First-principles data

Crystal  Space group  Theory  Remark  Formation energy from the elements [eV atom⁻¹]
Ni<sub>3</sub>Pt<sub>2</sub>Ru<sub>3</sub>Mn<sub>2</sub>  P4/mmm  WC  doubtful: it includes the strain energy of another functional's geometry  0.1
MgHgPb2P4  I-4  PBEsol+D3  -  0.0